{"compound": "an O vacancy near the interface of amorphous SiO2 on amorphous InGaZnO4", "system": "5.9 Å into the amorphous SiO2 from interface 2, total charge 0, reaction: Si-Si + a free H atom → Si• + H-Si, or a bridge of H", "method": "r2SCAN+rVV10", "remark": "one path at one site in one model; the start is hardly a minimum; not checked against measurements", "Ea,fwd [eV]": 0.01}
{"compound": "O-vacancy defect near the interface between GeO₂ and Ge(001)", "system": "1.9 Å into the amorphous GeO2 from interface 1, total charge 0, reaction: Ge-Ge + H2 → Ge-H + H-Ge", "method": "DFT-HSE06", "remark": "one path at one site in one model; may include a change elsewhere in the stack; not checked against measurements", "Ea,fwd [eV]": 2.29, "backward barrier [eV]": 1.86, "reaction energy [eV]": 0.43}
{"compound": "model 2 of the SiO₂/Si(001) interface", "system": "Si dangling bond (backed by three Si, a model of the Pb1 centre) near the interface, 1.1 Å into the Si from interface 2, total charge +1, reaction: Si-H + H in a bond of the channel → bare Si + H2", "method": "HISS", "remark": "one path at one site in one model; an end point may not be fully relaxed; the same calculation in HSE06 missed its lab check", "Ea,fwd [eV]": 1.04, "backward barrier [eV]": 0.44, "reaction energy [eV]": 0.60}
{"compound": "As dangling bond, one As, one Ga and one In backbond, near the Al₂O₃/In₀.₅Ga₀.₅As(001) interface with As-terminated In₀.₅Ga₀.₅As", "system": "1.3 Å into the In0.5Ga0.5As from interface 1, the upper As-terminated (001) face of In0.5Ga0.5As against Al2O3, total charge +1, reaction: As-H + H on an anion → bare As + H2", "method": "HISS", "remark": "one path at one site in one model; the reactants have a lower arrangement; a lower spin state wasn't relaxed; not checked against measurements", "Ea,fwd [eV]": 1.15, "reaction energy [eV]": -0.26}
{"compound": "O vacancy in the vicinity of the a-InGaZn₄O₇/a-HfO₂ interface", "system": "0.9 Å into the amorphous InGaZn4O7 from interface 2, total charge 0, reaction: the O vacancy + H2 → 2 H on its cations", "method": "r2SCAN+rVV10", "remark": "one path at one site in one model; more than one step, with one saddle converged; not checked against measurements", "Ea,fwd [eV]": 0.39, "backward barrier [eV]": 0.73}
{"compound": "regular Ga-O bond near the a-Al₂O₃/a-In₃GaZn₂O₈ interface", "system": "0.4 Å into the amorphous Al2O3 from interface 1, total charge 0, reaction: Ga-O + NH3 → Ga-NH2 + H-O", "method": "RPBE", "remark": "one path at one site in one model; a doubtful saddle; no saddle lies above both ends; not checked against measurements", "Ea,fwd [eV]": 1.54}
{"compound": "near-interface dangling-bond defect on a C atom bonded to three Si atoms, in SiO₂ on the polar (0001)/(000-1) surfaces of 4H-SiC", "system": "0.8 Å into the 4H-SiC from interface 2, the C face, (000-1), of 4H-SiC against SiO2, total charge 0, reaction: C-H + HF → C-F + H2", "method": "DFT-HSE06", "remark": "one path at one site in one model; more than one step, with one saddle converged; not checked against measurements", "Ea,fwd [eV]": 5.51, "backward barrier [eV]": 3.31}
{"compound": "regular Al-O bond near the a-Al₂O₃/a-InGaZn₄O₇ interface", "system": "0.9 Å into the amorphous Al2O3 from interface 1, total charge 0, reaction: Al-O + H2 → Al-H + H-O", "method": "HISS", "remark": "one path at one site in one model; the reactants have a lower arrangement; not checked against measurements", "Ea,fwd [eV]": 1.02, "reaction energy [eV]": 0.54}
{"compound": "(001) silicon with a Si₄O₅N₂ overlayer", "system": "Si dangling bond (backed by three Si, a centre of the Pb family) near the interface, 0.9 Å into the Si from interface 1, total charge 0, reaction: Si-H + H′2 → Si-H′ + HH′", "method": "r2SCAN+rVV10", "remark": "one path at one site in one model; the same calculation in HSE06 missed its lab check", "Ea,fwd [eV]": 2.03, "backward barrier [eV]": 1.93, "reaction energy [eV]": 0.10}
{"compound": "dangling bond on a Si atom with two Si-Ge bonds and one Si-Si bond near the interface of a HfO₂/SiO₂ gate stack on Si₀.₇₅Ge₀.₂₅(001) pseudomorphically strained to Si", "system": "0.6 Å into the Si0.75Ge0.25 from interface 4, the lower (001) face of Si0.75Ge0.25 against SiO2, total charge 0, reaction: Si-H → H in one of that atom's back bonds", "method": "DFT-HSE06", "remark": "one path at one site in one model; this method missed its lab check", "Ea,fwd [eV]": 1.56, "backward barrier [eV]": 0.22, "reaction energy [eV]": 1.34}
{"compound": "Si dangling bond back-bonded to three Si atoms near the HfO₂/Si(001) interface", "system": "0.6 Å into the Si from interface 1, the upper (001) face of Si against HfO2, total charge 0, reaction: Si• + H2 → Si-H + H", "method": "DFT-HSE06", "remark": "one path at one site in one model; the released atom ends up bonded, not free; this method missed its lab check", "Ea,fwd [eV]": 1.02, "backward barrier [eV]": 0.75, "reaction energy [eV]": 0.27}
{"compound": "an O vacancy near the interface of amorphous HfO2 on amorphous In3GaZn2O8", "system": "1.2 Å into the amorphous In3GaZn2O8 from interface 1, total charge 0, reaction: the O vacancy + H2 → 2 H on its cations", "method": "DFT-r2SCAN", "remark": "one path at one site in one model; not checked against measurements", "Ea,fwd [eV]": 1.17, "backward barrier [eV]": 1.56, "reaction energy [eV]": -0.39}